First-principles data

formula	space group	functional	atomic volume [A^3/atom]
W$_{5}$RuNi$_{2}$	P-4m2	HSE06	14.2
Ca2ZnSn	Fm-3m	AM05	25.8